{"formula": "hafnium zirconate", "sg": "Pc", "case": "Sc_{Hf}–Ti_{Hf} center, polar orthorhombic phase, Hf and Zr in alternate (001) planes, charge 0, spin 1/2, about C1 symmetry, nucleus: Sc with 7 O at 2.10 to 2.32 Å, part of the defect, 2.16 Å from the atom with the most spin", "xc": "DD-PBE0 on HSE06 geometries", "remark": "a lower, rearranged state exists", "net spin on the atom (in its Voronoi cell) [electrons]": -0.009}
{"formula": "hexagonal lanthanum(III) oxide", "sg": "P-3m1", "case": "Si_{La}–H_{i} center, charge +1, spin 1/2, about C1 symmetry, nucleus: La with 7 O at 2.33 to 2.80 Å and 1 H at 2.79 Å, with the most spin", "xc": "DD-PBE0 on HSE06 geometries", "remark": "this charge is never the stable one; probably depends on the cell's size", "net spin on the atom (in its Voronoi cell) [electrons]": 0.146}
{"formula": "diamond cubic Si", "sg": "Fd-3m", "case": "Se on Si's site next to interstitial H, charge 0, spin 1/2, about C3v symmetry, nucleus: Si with 4 Si at 2.35 to 2.36 Å, 3.76 Å from the atom with the most spin, mean of 6 alike", "xc": "HSE06", "remark": "the cell is far too small for this state", "net spin on the atom (in its Voronoi cell) [electrons]": 0.014, "net s spin on the atom (in its PAW sphere) [electrons]": 0.002, "net p spin on the atom (in its PAW sphere) [electrons]": 0.002, "net d spin on the atom (in its PAW sphere) [electrons]": 0.001}
{"formula": "polar orthorhombic hafnium dioxide", "sg": "Pca2_1", "case": "C_{O}–V_{O} center, charge +1, spin 1/2, on the O site with 4 Hf at a mean 2.18 Å and the O site with 4 Hf at a mean 2.18 Å, about C1 symmetry, nucleus: Hf with 7 O at 2.02 to 2.25 Å, 4.45 Å from the atom with the most spin", "xc": "r2SCAN on HSE06 geometries", "remark": "this charge is never the stable one; the electron may be partly the host's own", "net spin on the atom (in its Voronoi cell) [electrons]": 0.007}
{"formula": "4H-carborundum", "sg": "P6_3mc", "case": "C_{Si}–Si_{C} center, 4H polytype, charge +1, spin 1/2, on the hexagonal site of C and the quasi-cubic site of Si, about Cs symmetry, nucleus: Si with 3 C at 1.85 to 1.87 Å and 1 Si at 2.26 Å, 2.26 Å from the atom with the most spin, mean of 2 alike", "xc": "r2SCAN on HSE06 geometries", "net spin on the atom (in its Voronoi cell) [electrons]": 0.086}
{"formula": "cubic gallium monophosphide", "case": "Mg_{Ga}–Mg_{Ga} center, charge -1, spin 1/2, about C2v symmetry, nucleus: Ga with 4 P at 2.33 to 2.37 Å, 4.47 Å from the atom with the most spin, mean of 4 alike", "xc": "DD-PBE0 on HSE06 geometries", "remark": "probably depends on the cell's size", "net spin on the atom (in its Voronoi cell) [electrons]": 0.000}
{"formula": "rutile tin(IV) oxide", "sg": "P4_2/mnm", "case": "Al_{Sn}–Nb_{Sn} center, charge +1, spin 1/2, about Cs symmetry, nucleus: Sn with 6 O at 2.01 to 2.22 Å, 2.22 Å from the atom with the most spin", "xc": "HSE06", "net spin on the atom (in its Voronoi cell) [electrons]": -0.006, "net s spin on the atom (in its PAW sphere) [electrons]": -0.003, "net p spin on the atom (in its PAW sphere) [electrons]": -0.006, "net d spin on the atom (in its PAW sphere) [electrons]": -0.003, "net f spin on the atom (in its PAW sphere) [electrons]": 0.001}
{"formula": "m-zirconium oxide", "case": "Ru_{Zr}, charge +2, spin 1, about C1 symmetry, nucleus: Ru with 7 O at 1.84 to 2.15 Å, part of the defect and with the most spin", "xc": "r2SCAN on HSE06 geometries", "remark": "the ground state is unsure", "net spin on the atom (in its Voronoi cell) [electrons]": 1.304}
{"formula": "β-Si3N4", "sg": "P63/m", "case": "C on Si's site next to Ge on Si's site, charge +1, spin 1/2, about C1 symmetry, nucleus: Si with 4 N at 1.73 Å, 1.73 Å from the atom with the most spin", "xc": "DD-PBE0 on HSE06 geometries", "net spin on the atom (in its Voronoi cell) [electrons]": 0.008}
{"formula": "α-Al2O3", "sg": "R-3c", "case": "N on O's site next to Zr on Al's site, charge -1, spin 1/2, about C1 symmetry, nucleus: O with 3 Al at 1.81 to 2.04 Å and 1 Zr at 2.22 Å, 2.22 Å from the atom with the most spin", "xc": "r2SCAN on HSE06 geometries", "net spin on the atom (in its Voronoi cell) [electrons]": 0.042}
{"formula": "zinc-blende SiGe", "sg": "F-43m", "case": "Ag on Si's site, an ordered alloy, charge -1, spin 1, about C3v symmetry, nucleus: Si with 4 Ge at 2.39 to 2.41 Å, 3.9 Å from the atom with the most spin, mean of 6 alike", "xc": "DD-PBE0 on HSE06 geometries", "remark": "the ground state is unsure", "net spin on the atom (in its Voronoi cell) [electrons]": 0.041}
{"formula": "HfSiO4", "sg": "I41/amd", "case": "Si on Hf's site next to a vacancy of O, charge +1, spin 1/2, about Cs symmetry, nucleus: Si with 5 O at 1.69 to 1.98 Å and 1 Si at 2.54 Å, part of the defect, 4.28 Å from the atom with the most spin", "xc": "HSE06", "remark": "this charge is never the stable one", "net spin on the atom (in its Voronoi cell) [electrons]": 0.008}
{"formula": "bixbyite indium sesquioxide", "sg": "Ia-3", "case": "Au_{In}, charge +1, spin 1/2, on the In site with 6 O at a mean 2.18 Å, about Ci symmetry, nucleus: In with 6 O at 2.13 to 2.23 Å, 3.87 Å from the atom with the most spin, mean of 2 alike", "xc": "r2SCAN on HSE06 geometries", "remark": "this charge is never the stable one", "net spin on the atom (in its Voronoi cell) [electrons]": 0.002}
{"formula": "MgO", "sg": "Fm-3m", "case": "B on Mg's site next to Ti on Mg's site, charge 0, spin 3/2, about C1 symmetry, nucleus: Ti with 6 O at 2.08 to 2.26 Å, part of the defect and with the most spin", "xc": "HSE06", "remark": "a state with opposed spins is lower; the ground state is unsure", "net spin on the atom (in its Voronoi cell) [electrons]": 1.675, "net s spin on the atom (in its PAW sphere) [electrons]": 0.009, "net p spin on the atom (in its PAW sphere) [electrons]": 0.011, "net d spin on the atom (in its PAW sphere) [electrons]": 1.575}
{"formula": "diamond-cubic germanium", "sg": "Fd-3m", "case": "Sn_{Ge}–H_{i} center, at the measured lattice, charge 0, spin 1/2, about C3v symmetry, nucleus: Ge with 4 Ge at 2.45 Å, 6.26 Å from the atom with the most spin, mean of 3 alike", "xc": "PBEsol on HSE06 geometries", "remark": "this charge is never the stable one; not a gapped ground state in this method; sensitive to the k-mesh", "net spin on the atom (in its Voronoi cell) [electrons]": 0.008}
{"formula": "alpha-quartz silicon(IV) oxide", "sg": "P3_221", "case": "Hf_{Si}–S_{O} center, charge -1, spin 1/2, about C1 symmetry, nucleus: Si with 3 O at 1.64 to 1.66 Å and 1 S at 2.06 Å, 3.03 Å from the atom with the most spin", "xc": "HSE06", "remark": "this charge is never the stable one", "net spin on the atom (in its Voronoi cell) [electrons]": 0.198, "net s spin on the atom (in its PAW sphere) [electrons]": 0.004, "net p spin on the atom (in its PAW sphere) [electrons]": 0.031, "net d spin on the atom (in its PAW sphere) [electrons]": 0.023}
{"formula": "bixbyite yttrium(III) oxide", "case": "Zn_{Y}, charge -2, spin 1/2, on the Y site with 6 O at a mean 2.28 Å, about C1 symmetry, nucleus: Y with 6 O at 2.25 to 2.35 Å, 3.17 Å from the atom with the most spin", "xc": "r2SCAN on HSE06 geometries", "remark": "this charge is never the stable one", "net spin on the atom (in its Voronoi cell) [electrons]": 0.075}
{"formula": "cubic diamond (carbon)", "case": "Au_{C}, charge 0, spin 3/2, about Td symmetry, nucleus: C with 4 C at 1.49 to 1.56 Å, 2.59 Å from the atom with the most spin, mean of 12 alike", "xc": "r2SCAN on HSE06 geometries", "net spin on the atom (in its Voronoi cell) [electrons]": 0.007}
{"formula": "Si2N2O", "sg": "Cmc21", "case": "Al on Si's site next to O on N's site, charge +1, spin 1/2, about C1 symmetry, nucleus: Si with 1 O at 1.60 Å and 3 N at 1.70 to 1.76 Å, 1.76 Å from the atom with the most spin", "xc": "HSE06", "net spin on the atom (in its Voronoi cell) [electrons]": -0.006, "net s spin on the atom (in its PAW sphere) [electrons]": -0.003, "net p spin on the atom (in its PAW sphere) [electrons]": -0.009}
{"formula": "zirconium(IV) silicate", "sg": "I4_1/amd", "case": "V_{O}–H_{i} center, charge -2, spin 1/2, about C1 symmetry, nucleus: Zr with 1 H at 1.87 Å and 6 O at 2.23 to 2.66 Å, with the most spin", "xc": "r2SCAN on HSE06 geometries", "net spin on the atom (in its Voronoi cell) [electrons]": 0.390}
{"formula": "indium gallium zinc oxide", "sg": "P2/m", "case": "W_{In}–V_{Zn} center, Ga and Zn ordered in rows, charge 0, spin 1/2, on the In site with 6 O at a mean 2.19 Å, about C1 symmetry, nucleus: W with 7 O at 1.87 to 2.60 Å, part of the defect and with the most spin", "xc": "DD-PBE0 on HSE06 geometries", "remark": "sensitive to the k-mesh", "net spin on the atom (in its Voronoi cell) [electrons]": 0.755}
{"formula": "wurtzite aluminium nitride", "case": "Li_{Al}–S_{N} center, charge +2, spin 3/2, about C3v symmetry, nucleus: Al with 4 N at 1.87 to 1.89 Å, 1.89 Å from the atom with the most spin, mean of 6 alike", "xc": "HSE06", "remark": "the ground state is unsure", "net spin on the atom (in its Voronoi cell) [electrons]": -0.003, "net s spin on the atom (in its PAW sphere) [electrons]": -0.003, "net p spin on the atom (in its PAW sphere) [electrons]": -0.005, "net d spin on the atom (in its PAW sphere) [electrons]": 0.003}